Calculated properties

[RPBE] TiCo2Mn (Fm-3m): calculated electronic band gap = 0.0 eV